Computed values

Task: estimate the rev-vdW-DF2 result for cyclo[CH(SiCl3)CHCHCHCH] adsorbed on Si-terminated Mo5Si3(110).
Answer: zero-point energy change on adsorption 0.03 eV, net Bader charge on the adsorbate -1.34 e, work function change on adsorption (one adsorbate per 1.01 nm²) -0.18 eV and highest harmonic wavenumber of the adsorbate 3088 cm-1